r²SCAN run on Ag6Mg6Sr [Immm, No. 71] finished: volume per atom = 20.6 Å³/atom